Computed values

## K₂Mg₂SbP (P4mm, No. 99), (1,1) superlattice
r2SCAN results
crystal density: 2.727 g/cm^3
average nearest-neighbor distance: 2.994 Å
cell parameter a: 4.626 Å
unit cell dimension c: 7.955 Å
mean P–neighbor distance (4 nearest neighbors): 2.682 Å
mean Sb–neighbor distance (4 nearest neighbors): 2.867 Å

## δ-WN (P-6m2), +1% biaxial strain in the (10-10) plane
r2SCAN results
remark: without LO-TO splitting
highest-frequency Γ mode without LO–TO splitting: 458 cm⁻¹

## Ag₂HgSiTe₄ (Pmn2₁, No. 31)
r2SCAN results
directional harmonic mean hole mass ⟨1/mh*⟩⁻¹: 0.157 mₑ

## HfPd₆Zn (P4/mmm, No. 123)
r2SCAN results
crystal density: 12.05 g/cm^3
average nearest-neighbor distance: 2.763 Å
cell parameter a: 3.945 Å
unit cell dimension c: 7.811 Å
mean Zn-site bond distance (CN = 12): 2.766 Å

## YCuNiP₂ (I-4m2, No. 119)
r2SCAN results
V/N: 14.5 Å3/atom

## KAgF2 (P63/mmc)
HLE16 results
directional harmonic mean hole mass ⟨1/mh*⟩⁻¹: 5.155 mₑ

## RbCdYF₆ (P312, No. 149)
DSH results
computed minimum vertical band gap: 11.51 eV

## Ti₂BN (Cmcm, No. 63), +1.5% shear deformation between [100] and [010]
r2SCAN results
remark: without LO-TO splitting
highest-frequency Γ mode without LO–TO splitting: 808 cm⁻¹